compound, symmetry, case, functional, remark, result
Al SIA diffusion along the Σ3(111)[1-10] STGB of CsCl-type RhAl, -, -, DFT-r2SCAN, not checked against measurements, "migration energy along [1-10] 1.23 eV; migration energy along [11-2] 1.23 eV; migration barrier along the easiest direction, referenced to bulk 1.04 eV; migration barrier in the easiest direction minus the bulk's, plus the segregation energy -5.78 eV"
Al5W, P6_322, W interstitial (W_i), DFT-PBEsol, the same calculation in r2SCAN missed its lab check on diffusion in compounds; its lowest form is W on Al's site plus Al interstitial; a lower path may exist; may depend on the cell's size, "activation energy for migration within the ab plane 1.14 eV; basal-plane diffusion activation energy Q, E_f + E_m, stoichiometric composition at 300 °C 6.93 eV; transition-state energy for basal-plane migration, referenced to the unreconstructed defect 0.34 eV; activation energy for migration along [001] 1.14 eV; c-axis diffusion activation energy Q, E_f + E_m, stoichiometric composition at 300 °C 6.93 eV; activation energy for c-axis migration, measured from the lowest-lying metastable configuration on the path 0.83 eV"
diffusion of the Al vacancy along the coincidence interface of Al3Sc(111) with two sheets of graphene, -, "3:16 surface unit cell match, twist angle 30°, graphene strain 1.8% and 1.8%", RPBE+D4, the same calculation in r2SCAN missed its lab check; an idealized interface, "migration energy along [10-1] 1.30 eV; migration energy along [-12-1] 1.30 eV; migration barrier along the easiest direction, referenced to bulk 0.29 eV; migration barrier in the easiest direction minus the bulk's, plus the segregation energy -0.19 eV"
the Mo adatom on Al-terminated C2/m Al8Mo3(100), -, "ideal cut, lowest-energy termination, cell with β = 101°", RPBE, the same calculation in r2SCAN missed its lab check on pure metals' adatoms; its lowest form is Mo on Al's site plus Al adatom; uses lower magnetic states in which it wasn't relaxed, "migration energy along [0-10] 1.68 eV; diffusion activation energy Q = E_f + E_m along [0-10], stoichiometric crystal at 300 °C 2.68 eV; hopping barrier along [0-10] measured from the deepest metastable state on the hop path 1.43 eV"
nickel monosilicide (NiSi), Pnma, "Na interstitial migration, c > a > b", optB86b-vdW on r2SCAN geometries, not checked against measurements, "migration energy along [010] 1.97 eV; migration energy for three-dimensional diffusion 2.01 eV; highest saddle-point energy along the Na diffusion path relative to bulk Na 5.85 eV; ΔE (true interstitial − most stable form, on a host atom's site) 0.60 eV; migration barrier for purely interstitial diffusion, without occupying a host lattice site 1.77 eV"
hafnium disilicide (HfSi2), Cmcm, Si vacancy (V_Si), DFT-r2SCAN, this method missed its lab check on diffusion in compounds, "E_m (∥ a) 1.55 eV; total activation enthalpy of diffusion along [100], ΔH_f + ΔH_m, at stoichiometry and 300 °C 2.18 eV; activation energy for a-axis migration, measured from the lowest-lying metastable configuration on the path 0.83 eV; migration energy along the b axis 1.77 eV; activation energy for diffusion along b (formation + migration), stoichiometric crystal at 300 °C 2.40 eV; activation energy for migration along [001] 0.36 eV"
wurtzite aluminum nitride, P6_3mc, "Ga interstitial migration, path: the lowest for long-range travel within one plane, charge +1", DFT-HSE06, not checked against measurements, activation energy for migration 0.37 eV
dimolybdenum nitride (Mo2N), I4_1/amd, "V_Mo migration, self-diffusion", DFT-r2SCAN, "not checked against measurements; the host's order may not be its lowest; the perfect host can distort, which makes this less sure; a lower path may be missing; activation energies built on it missed their lab check", migration energy along [100] 2.52 eV; upper bound on the 3D migration barrier 2.55 eV
hcp ruthenium, P6_3/mmc, "migration of the Co_Ru–V_Ru pair, path: the lowest for long-range travel", RPBE, -, activation energy for migration 1.89 eV
baddeleyite-type hafnium oxide, -, "Sn interstitial migration, path: the lowest for long-range travel along one line, charge 0", DFT-HSE06, not checked against measurements, "activation energy for migration 2.08 eV; pressure derivative of the migration barrier, dE_m/dP 8.2 Å^3; slope of migration energy vs. tensile biaxial strain in the (001) plane -155 meV/%; change in migration barrier per unit tensile strain, uniaxial stress along [100] -46 meV/%"
fcc iridium, -, "migration of the Au_Ir–V_Ir pair, path: the lowest for long-range travel", RPBE, -, activation energy for migration 2.58 eV
Ni5Al3, Cmmm, "V_NiV_Al, a < b setting", DFT-PBEsol, the same calculation in r2SCAN missed its lab check on diffusion in compounds; a lower path may exist, "activation energy for migration along [001] 1.16 eV; c-axis diffusion activation energy Q, E_f + E_m, stoichiometric composition at 300 °C 3.66 eV; activation energy for c-axis migration, measured from the lowest-lying metastable configuration on the path 0.94 eV"
diffusion of the Ti vacancy along the coincidence interface of C54 TiSi2(001) with Si-terminated 3C-SiC(111), -, "3:7 commensurate surface cells, twist angle 10.7°, in-plane strains of 1.6% and 1% in SiC, axes chosen so that a < b < c", DFT-r2SCAN, this method missed its lab check; an idealized interface; may depend on the cell's width, "migration energy along [110] 3.57 eV; migration energy barrier for the in-plane direction perpendicular to [110] 3.57 eV; migration barrier along the easiest direction, referenced to bulk -0.27 eV; migration barrier in the easiest direction minus the bulk's, plus the segregation energy -2.51 eV"
TiC, Fm-3m, "Ru migration by the vacancy mechanism, on C's site, paired with a vacancy of C", HSE06 on r2SCAN geometries, not checked against measurements; a hybrid on so coarse a k-mesh is unreliable in a metal; activation energies built on it missed their lab check, "migration energy for three-dimensional diffusion 2.62 eV; highest transition-state energy among the impurity hops, referenced to the ground-state impurity–vacancy complex 2.62 eV"
TiTaN2, I4_1/amd, "Co diffusion via vacancies, atomically ordered alloy, impurity substituting for nitrogen and paired with a vacant nitrogen site", PBEsol on r2SCAN geometries, not checked against measurements; activation energies built on it missed their lab check, "migration energy for three-dimensional diffusion 2.46 eV; highest transition-state energy among the impurity hops, referenced to the ground-state impurity–vacancy complex 2.03 eV"
CaF2-type cobalt disilicide, -, "migration of the Ge_Si–V_Si pair, path: the lowest for long-range travel", DFT-r2SCAN, not checked against measurements, activation energy for migration 1.91 eV
scandium trialuminide (Al3Sc), Pm-3m, "Si diffusion via vacancies, on the Al sublattice, in a pair with one Al vacancy", PBEsol on r2SCAN geometries, not checked against measurements; activation energies built on it missed their lab check, "migration energy for three-dimensional diffusion 1.08 eV; highest transition-state energy among the impurity hops, referenced to the ground-state impurity–vacancy complex 1.06 eV"
Pd2Al3, P-3m1, complex of one Pd atom on an Al site and one Al vacancy, RPBE, the same calculation in r2SCAN missed its lab check on diffusion in compounds; its lowest form is 2 × Al vacancy plus Pd interstitial; a lower path may exist, "activation energy for migration within the ab plane 1.10 eV; basal-plane diffusion activation energy Q, E_f + E_m, stoichiometric composition at 300 °C 4.63 eV; E_m (⊥ c) from the lowest metastable minimum on the path 0.79 eV; transition-state energy for basal-plane migration, referenced to the unreconstructed defect 0.79 eV; activation energy for migration along [001] 1.11 eV; c-axis diffusion activation energy Q, E_f + E_m, stoichiometric composition at 300 °C 4.64 eV"
single Lu adatom on the Al-terminated (111) surface of C15-Al2Lu, -, most stable bulk-truncated termination, DFT-PBEsol, the same calculation in r2SCAN missed its lab check on pure metals' adatoms, "hopping barrier 1.78 eV; activation energy for diffusion (formation + migration), stoichiometric crystal at 300 °C 2.22 eV"
C54 titanium disilicide, -, "migration of the Ta_Ti–V_Ti pair, path: the lowest for long-range travel", DFT-r2SCAN, not checked against measurements, activation energy for migration 4.96 eV
Ta vacancy on the Si/Ta-terminated (101) surface of CuAl2-type Ta2Si, -, most stable bulk-truncated termination, DFT-r2SCAN, this method missed its lab check on pure metals' adatoms; a lower path may exist; uses lower magnetic states in which it wasn't relaxed; this ideal face wouldn't be stable in equilibrium, activation energy for migration across [-1-11] 3.37 eV
adsorbed titanium atom on the Al-terminated (103) facet of Al3Ti in the D0_22 phase, -, most stable bulk-truncated termination, RPBE, the same calculation in r2SCAN missed its lab check on pure metals' adatoms; its lowest form is Ti on Al's site plus Al adatom; uses lower magnetic states in which it wasn't relaxed; this ideal face wouldn't be stable in equilibrium, "migration energy along [010] 1.17 eV; diffusion activation energy Q = E_f + E_m along [010], stoichiometric crystal at 300 °C 2.04 eV; energy of the saddle point for diffusion in the [010] direction with respect to the unreconstructed defect 0.67 eV"
Ta, Im-3m, "Ni migration by the vacancy mechanism, on Ta's site, paired with a vacancy of Ta", DFT-r2SCAN, not checked against measurements, "migration energy for three-dimensional diffusion 1.46 eV; highest transition-state energy among the impurity hops, referenced to the ground-state impurity–vacancy complex 1.46 eV; solute–vacancy binding energy (positive = attractive) 0.42 eV"
Si_ad on Si-terminated LuSi(110) (CrB type), -, most stable bulk-truncated termination, RPBE, the same calculation in r2SCAN missed its lab check on pure metals' adatoms; uses lower magnetic states in which it wasn't relaxed, "migration energy along [001] 0.85 eV; diffusion activation energy Q = E_f + E_m along [001], stoichiometric crystal at 300 °C 1.36 eV; activation energy for migration across [001] 1.13 eV; total activation energy of diffusion (E_form + E_mig), direction perpendicular to [001], stoichiometric crystal at 300 °C 1.64 eV"